Calculated properties

Within rev-vdW-DF2//r2SCAN+rVV10, the reaction C2H2N3* + H2 → triazole + H* at a full inhibitor layer of 1,2,4-triazole (bound by triazole + OH* → C2H2N3* + H2O; 3.4 per nm²) on a-SiO₂ slab with 4.1 surface OH per nm² (in-plane cell area 1.45 nm²) (remark: r2SCAN+rVV10 missed its lab check on layers' densities and losses; one patch of a glass that a learned potential made; the slab has a lower form) is found to have a transition-state energy relative to the adsorbed state of 1.32 eV, an ETS relative to the separated reactants of 1.20 eV, a reaction energy with the products still adsorbed, referenced to the separated reactants of -0.03 eV, a ΔE_rxn (separated reactants → separated products) of 0.61 eV and a by-product desorption energy of 0.64 eV. The reaction Ge2H6(g) → Ge2H5* + H* (dissociative adsorption) at the two atoms of one dimer (bare Si and bare Si) on clean Si(001)-2×1 (2.36 nm² cell) was studied in RPBE//r2SCAN+rVV10 (remark: r2SCAN+rVV10 missed its lab check on barriers), where its forward reaction barrier from the adsorbed state equals 0.25 eV, its ETS relative to separated reactants equals 0.31 eV, its barrier for the reverse reaction equals 2.14 eV and its energetic span δE, max(Ej − Ei) with state j after state i equals 0.31 eV. The reaction Si (second layer) + Ge (top layer) → Si (top layer) + Ge (second layer) (direct exchange between the top two layers; the two bonded atoms swap places directly, with no adatom or vacancy to help) on clean Ge(001)-2×1 (2.56 nm² cell) was studied in r2SCAN+rVV10 (remark: not checked against measurements), where its forward reaction barrier, Ea,fwd equals 1.82 eV and its barrier for the reverse reaction equals 1.51 eV. The etch step (*N)3Si(NH2) + HF(g) → (*N)3SiF + NH3(g) (HF replacing NH2) on a-Si₃N₄ surface at coverages of 4.3 nm⁻² for NH₂ and 4.3 nm⁻² for NH (Si site, reactant r(Si-N) = 1.73, 1.73, 1.79, 1.79 Å, rupture of the 1.73 Å bond, A_cell = 1.16 nm²) was studied in RPBE//r2SCAN+rVV10 (remark: r2SCAN+rVV10 missed its lab check on barriers; its edge-sharing tetrahedra may be unusually reactive; one patch of a glass that a learned potential made; one site of one small amorphous model; the surface is metastable, as it has a lower form), where its ΔE‡ relative to the adsorbed reactants equals 1.11 eV, its TS energy relative to isolated reactants equals 0.47 eV and its reverse activation energy relative to the adsorbed products equals 1.70 eV. The etch step *Al + *OH + HF(g) + NH3(g) → *Al-F + H2O(g) + NH3(g) (HF turning OH into H2O, with NH3 as the proton's relay) on amorphous Al2O3 with 7.2 OH per nm² (1.11 nm² cell) was studied in RPBE//r2SCAN+rVV10 (remark: not checked against measurements; a barrierless path may exist; one patch of a glass that a learned potential made; the surface is metastable, as it has a lower form), where its intrinsic barrier from the adsorbed state equals 0.21 eV, its transition state energy with respect to the separated reactants equals -0.62 eV, its reverse activation energy from the adsorbed products equals 0.29 eV and its overall activation energy with desorption included, taken as the largest climb from any state to a later one equals 0.24 eV. Within RPBE//r2SCAN+rVV10, the reaction SiH4(g) → SiH3* + H* (dissociative adsorption) at the two atoms of one dimer (bare Ge and bare Ge) on Ge₀.₈₇₅Sn₀.₁₂₅ (001) 2x1, clean, fully strained to Ge, in-plane strain −1.9% (in-plane supercell area 2.56 nm²) (remark: r2SCAN+rVV10 missed its lab check on barriers; one random arrangement of the alloy) is found to have a forward reaction barrier from the adsorbed state of 0.61 eV, an ETS relative to separated reactants of 0.80 eV, a barrier for the reverse reaction of 1.59 eV and an energetic span δE, max(Ej − Ei) with state j after state i of 0.80 eV. The reaction O-H* + Hf(NMe2)4 → O-Hf(NMe2)3* + HNMe2 (Hf(NMe2)4 = tetrakis(dimethylamido)hafnium) on a-HfO₂ slab with 6.7 surface OH per nm² (in-plane cell area 1.19 nm²) was studied in rev-vdW-DF2//r2SCAN+rVV10 (remark: r2SCAN+rVV10 missed its lab check on barriers; a lower path may exist; includes a rearrangement of the surface; one patch of a glass that a learned potential made), where its transition-state energy relative to the adsorbed state equals 0.01 eV. The reaction PhCOOH → C7H5O2* + H* (by C-H scission; PhCOOH = benzoic acid) on clean Ru(0001) (in-plane cell area 1.01 nm²) was studied in rev-vdW-DF2//r2SCAN+rVV10 (remark: r2SCAN+rVV10 missed its lab check on barriers), where its transition-state energy relative to the adsorbed state equals 0.86 eV and its ETS relative to the separated reactants equals -2.01 eV.